[PBE0-D3(BJ)] gas-phase reaction TeBr2 + NH3 → TeBr(NH2) + HBr (remark: not checked against measurements): enthalpy of reaction at 298 K = 59.1 kJ mol⁻¹, ΔrS(298 K, 1 bar) = -2 J/(mol K)
[r2SCAN] non-crystalline InGaZnO₄, In atom (bonded to 5 O and 1 H; to 6 O without the defect; 2.18 Å from the defect) at an O vacancy holding one H (charge +1; as H on metal; the missing O was bonded to 3 In and 1 Ga; nearest metals In at 2.1 Å, In at 2.2 Å, Ga at 2.3 Å, In at 2.3 Å and Ga at 3.3 Å) (remark: not checked against measurements; a learned potential made the glass; without the cell's charged background, about 0.2 eV higher per unit of positive charge; with the core hole its sign may differ): initial-state In 1s core-level binding energy shift relative to the In average in the defect-free film = 0.14 eV, In 1s binding energy shift without final-state effects, relative to the same atom in the absence of the defect = 0.37 eV
[binary-encounter-Bethe (BEB) theory on Hartree-Fock orbitals with an ωB97M-V threshold] gaseous ReF, name: rhenium monofluoride (remark: not checked against measurements; its ionization threshold is unsure; Hartree-Fock's electronic state may differ from DFT's; a ground state's spin is unsure): ⟨σ_ion v⟩ for Maxwellian electrons at kT_e = 2 eV = 3.5e-16 m³/s, ⟨σ_ion v⟩ for Maxwellian electrons at kT_e = 3 eV = 2.1e-15 m³/s, ⟨σ_ion v⟩ for Maxwellian electrons at kT_e = 5 eV = 1.1e-14 m³/s, ⟨σ_ion v⟩ for Maxwellian electrons at kT_e = 10 eV = 4.8e-14 m³/s
[HSE06-D3(BJ)//r2SCAN+rVV10] H-capped 4H-SiC(0001), neutral P atom on C's site, cell area 0.98 nm² (remark: r2SCAN+rVV10 missed its lab check; a state is metallic, and so sensitive to the k-mesh; its electronic state is in doubt): segregation energy from the sixth atomic layer to the second atomic layer (negative if favourable) = -0.52 eV, segregation energy from the sixth atomic layer to the fourth atomic layer (negative if favourable) = -0.07 eV
[scalar-relativistic Hartree-Fock] isolated neutral Si–Au atom pair, lowest state identified, atoms colliding head-on, vs. initial relative kinetic energy (remark: not checked against measurements): minimum interatomic separation R_min in a collision at 1 eV = 1.853 Å, minimum interatomic separation R_min in a collision at 3 eV = 1.746 Å, minimum interatomic separation R_min in a collision at 10 eV = 1.543 Å, minimum interatomic separation R_min in a collision at 30 eV = 1.315 Å, minimum interatomic separation R_min in a collision at 100 eV = 1.053 Å, minimum interatomic separation R_min in a collision at 300 eV = 0.820 Å
[optB88-vdW//rev-vdW-DF2] reaction Ir(hfac)(CO)2* → Ir(hfac)(CO)* + CO* on Ir(111), hfac: hexafluoroacetylacetonate (remark: this method puts whole depositions too far uphill): reaction energy with each species adsorbed separately = -0.20 eV
[PBEsol on r2SCAN geometries] TiN(001)/monoclinic ZrO₂(010)/TiN(001) capacitor with excess oxygen (5.5 atoms/nm²), model's 34 N atoms bonded to six Ti in the electrode in a stack (remark: atoms' shifts narrowly missed their lab check; one small model of the interface): avg. N 1s ΔBE (initial state, vs. electrode-interior avg.) = -0.11 eV, lowest N 1s binding energy shift in the initial-state approximation, relative to the average binding energy in the electrode interior = -0.34 eV, maximum initial-state ΔEB(N 1s) relative to the mean EB inside the electrode = 0.03 eV
[RPBE//rev-vdW-DF2] BHOCH(CH₂N(CH₃)₂)(CH₃)(ad) on the nickel (111) crystal face (remark: the same calculation in rev-vdW-DF2 missed its lab check): formation energy relative to BH₃(g), H₂O(g), CH₄(g), NH₃(g) and H₂(g) = 4.09 eV
[rev-vdW-DF2] adlayer of atomic I on Ni-terminated δ-Ni₂Si(100) (axes b < a < c), supercell area of 1.05 nm²: WF at 3.8 per nm² = 5.10 eV, average net Bader charge on each adsorbate at 3.8 nm^-2 = -0.22 e, WF at 4.8 per nm² = 5.03 eV, average net Bader charge on each adsorbate at 4.8 nm^-2 = -0.22 e, WF at 5.7 per nm² = 5.16 eV, average net Bader charge on each adsorbate at 5.7 nm^-2 = -0.22 e
[PBE0-D3(BJ)//ωB97X-D3(BJ)] the gas-phase dissociative electron attachment e⁻ + AlMe2(NHMe) → AlMe2 + NHMe⁻ (remark: not checked against measurements): thermochemical onset at 0 K = 3.85 eV
[PBEsol with a finer k-mesh on r2SCAN+rVV10 geometries] wurtzite Al₀.₆₇Sc₀.₃₃N(0001) thin-film capacitor with its top and bottom Al(111) electrodes shorted together, 8 cation planes thick, ordered alloy with zigzag chains of the rarer cation, fcc Al strained to fit the film, abrupt single-domain model, with 1/3 N removed for each outermost cation at its top interface, at the top electrode (remark: the same calculation in r2SCAN+rVV10 missed its lab check; an electrode reconstructed; includes any change in the interface's bonding): electron barrier change ΔΦn upon polarization switching (away from the electrode minus toward it) = 0.22 eV
[RPBE] β-Pd₃Mg (space group Pm-3m) (remark: not checked against measurements): squared free-carrier (Drude) plasma energy = 32.3 eV²
[HSE06] tetragonal HfSiO₄ (space group I4₁/amd), Al in an interstitial position (remark: a lower state may be missing; the host's gap may be too narrow; this method missed its lab check): trap level Et − Ev (3+/+) = 4.82 eV, trap depth Ec − Et (3+/+) = 2.39 eV
[r2SCAN on r2SCAN+rVV10 geometries] bare Mo(110), O atom (in C10H14CuO4; bonded to C, and to 2 Mo of the surface; O-C 1.32 Å, O-surface Mo 2.17 to 2.22 Å) of the adsorbed product of the step Cu(acac)2 → Cu(acac)* + acac*, coverage 0.89 per nm² (remark: the product may have lower forms): ground-state Bader charge of O = -1.26 e, O Bader charge (core-hole state, incl. hole charge) = -0.79 e, increase in the adsorbate's Bader electron population with the core hole (an overestimate of the charge transfer) = 0.65
[DD-RSH-CAM] hexagonal La₂O₃, H substituting for O, 1a site, nearest neighbours 6 La + 6 O, d_avg = 2.94 Å (remark: r2SCAN misplaces the host's 4f levels; a less sure level; may be too shallow; the host's gap may be too wide; this method missed its lab check): trap level Et − Ev (+/0) = 5.58 eV, trap depth Ec − Et (+/0) = 0.70 eV
[r2SCAN+rVV10] clean Ru(10-10), butanethiol adsorbed, surface cell area 0.92 nm² (remark: r2SCAN+rVV10's magnetism here may be an artefact): shortest adsorbate–surface S–Ru distance (S of the adsorbate, Ru of the surface) = 2.30 Å, adsorbate net charge from Bader analysis = -0.03 e
[scalar-relativistic Hartree-Fock] an isolated pair of neutral C and W atoms, lowest electronic state found, relative to the separate atoms (remark: not checked against measurements; lacks spin-orbit coupling, which matters here): two-body interaction energy at 1.4 Å separation = 2.767 eV, two-body interaction energy at 1.5 Å separation = 0.784 eV
[r2SCAN] interstitial O₂ molecule in 3:2:1 amorphous In-Ga-Zn oxide (ratio In:Ga:Zn), charge -1, as a superoxide ion, with O bonded to In at 2.25 Å, In at 2.59 Å, and O bonded to Ga at 2.04 Å, In at 2.47 Å (remark: a learned potential made the glass): O–O bond distance = 1.312 Å, highest harmonic frequency from a partial Hessian of the defect atoms only = 1203 cm^-1, average partial charge of that oxygen from Bader analysis = -0.40 e
[r2SCAN-D4//PBE0-D3(BJ)] gas-phase reaction Ti(CH3CH(CH3)O)4 → Ti(CH3CH(CH3)O)3(CH3) + CH3CHO (remark: the same calculation in ωB97M-V missed its lab check on main-group barriers): ΔH‡(298 K), single step = 220.4 kJ mol⁻¹
[ωB97M-V without VV10//ωB97X-D3(BJ)] gaseous InCl3(py), name: trichloro(pyridine)indium (remark: not checked against measurements): rotationally averaged electronic polarisability in the static limit = 20.8 Å³
[r2SCAN+rVV10] atomic S adsorbed on bare anatase TiO2(101), coverage of 0.86 nm⁻²: distortion energy of the surface on adsorption = 1.03 eV, interaction energy (E_int) of the distorted fragments, adsorbate and surface = -2.91 eV, dispersion component of the adsorption energy from the nonlocal correlation functional = -0.15 eV, adsorption-induced change in zero-point energy = 0.05 eV, highest normal-mode wavenumber of the adsorbate in the harmonic approximation = 858 cm^-1
[r2SCAN] Si₂N dangling-bond center near the Si(001)–Si₂N₂O interface after H addition, 4.7 Å from interface 2 on the amorphous Si₂N₂O side (remark: one site in one model; a lower structure may be missing; not checked against measurements): binding energy (positive if bound) relative to interstitial H 4.5 Å into the amorphous Si2N2O (Fermi level at the VBM of Si) = 1.11 eV, binding energy (positive if bound) relative to interstitial H 4.5 Å into the amorphous Si2N2O (Fermi level at mid-gap of Si) = 1.11 eV, binding energy (positive if bound) relative to interstitial H 4.5 Å into the amorphous Si2N2O (Fermi level at the CBM of Si) = 1.11 eV
[r2SCAN] polar orthorhombic HfO₂ (space group 29) with a cation-site Zr fraction of 25%, zero pressure, one Hf₂₄Zr₈O₆₄ SQS: a-axis lattice constant = 5.257 Å, b = 5.040 Å, c-axis lattice parameter = 5.069 Å
[RPBE on r2SCAN geometries] cubic Rh-Al compound RhAl (space group Pm-3m), substitutional Cu on the Al sublattice at an anti-phase boundary on (110), 1/2[1-11] translation, with the structure then moved off ideal parallel to the fault plane (remark: not checked against measurements): segregation energy at the site closest to the fault plane (negative = bound) = 0.520 eV, E_seg at the most stable site near the fault, negative for binding = 0.274 eV
[BEEF-vdW on rescaled rev-vdW-DF2 geometries] fluorine replacing one silicon atom 2.3 Å beneath the tetragonal MoSi₂(110) surface terminated by molybdenum and silicon (remark: the same calculation in rev-vdW-DF2 missed its lab check on pure metals): reaction energy for substituting F for Si, consuming HF(g) and yielding ½ H₂(g) and Si(s) = 3.52 eV, energy of the impurity at this site relative to the same kind of site 4.5 Å deep (negative means more stable here) = 0.04 eV
[BEEF-vdW on rescaled rev-vdW-DF2 geometries] Br in place of one Al atom 1.1 Å below the Al-terminated Al3Ta(110) surface, Br relaxes off the site (remark: the same calculation in rev-vdW-DF2 missed its lab check on pure metals; metastable, as the impurity lies lower away from the site): reaction energy for substituting Br for Al, consuming HBr(g) and yielding ½ H₂(g) and Al(s) = 2.05 eV, energy of the impurity at this site relative to the same kind of site 4.0 Å deep (negative means more stable here) = -2.20 eV
[transition-state theory on ωB97M-V//r2SCAN+rVV10] amorphous Al₂O₃ with 7.2×10¹⁴ OH/cm², MoO2Cl2 adsorbed on a full inhibitor layer of methanesulfonic acid (bound by MeSO3H + OH* → CH3SO3* + H2O; 3.6 per nm²), less one molecule per cell,, 1.11 nm² periodic slab, gas held at 10 Pa (remark: not checked against measurements; one patch of a glass that a learned potential made; the slab has a lower form; with estimated vibrations): log10 θ_mol,eq (fractional, non-reactive) at 400 °C = -4.3
[transition-state theory on rev-vdW-DF2//r2SCAN+rVV10] amorphous HfO₂ with no terminating surface groups, reaction HfCl4 → HfCl3* + Cl* (dissociative adsorption), cell area 1.19 nm² (remark: r2SCAN+rVV10 missed its lab check on barriers; a lower path may exist; one patch of a glass that a learned potential made): log10 surface reaction rate constant (s⁻¹, from the adsorbed state, 100 °C) = 6.0, log10 surface reaction rate constant (s⁻¹, from the adsorbed state, 200 °C) = 7.4, log10 surface reaction rate constant (s⁻¹, from the adsorbed state, 300 °C) = 8.3, log10 surface reaction rate constant (s⁻¹, from the adsorbed state, 400 °C) = 8.9
[RPBE on r2SCAN+rVV10 geometries] single Ag atom on suspended h-BN monolayer with a tetravacancy centred on one N whose 6 edge atoms are substituted by O (remark: not checked against measurements): energy barrier for passing through the monolayer from the landing site = 1.27 eV
[PBEsol + dilute-defect thermodynamics] orthorhombic ruthenium silicide (Ru₂Si) (space group Pnma), Si-rich by 0.2 at.% (remark: the same calculation in r2SCAN missed its lab check on diffusion in compounds; a lower path may exist): Arrhenius activation energy of Db for the Ru antisite-vacancy pair at 300 °C, including defect formation and migration = 8.76 eV, Arrhenius activation energy of Db for the Si antisite-vacancy pair at 300 °C, including defect formation and migration = 2.50 eV, effective Ea of diffusion by the divacancy mechanism at 300 °C, b direction, sum of formation and migration energies = 6.08 eV, apparent activation energy for b-axis diffusion at 300 °C, Si interstitial mechanism, formation plus migration = 3.28 eV
[ωB97M-V//ωB97X-D3(BJ)] gas-phase dissociative ionization e⁻ + SnMe3(NHMe) → SnMe2(NHMe)⁺ + CH3 + 2 e⁻ (remark: not checked against measurements): thermochemical onset at 0 K = 8.92 eV
[HSE06 ΔSCF on r2SCAN+rVV10 geometries] amorphous SiO2 with 4.1 OH per nm², C atom (in a molecule with no bond to the surface; bonded to 3 H and N; one of 10 alike) of intact adsorbed Ta(NMe2)5, coverage 0.69 per nm² (remark: its lab check passed, but had no case like this; one small patch, and a learned potential made the glass; the surface is metastable, as it has a lower form; at best metastable, as a reacted form is lower): carbon 1s ionisation energy referred to the adsorbate-free surface's vacuum level after calibration against a single measured line = 290.56 eV